Computed values

When monoclinic CsRbPb2STe2 (#8) is calculated with DFT-r2SCAN, the length of lattice vector a is 15.70 Å, the b is 5.233 Å, the lattice constant c is 8.563 Å, the ρ_calc is 5.041 g/cm3, the mean NN distance is 3.061 Å and the β angle of the conventional unit cell is 120.5 °.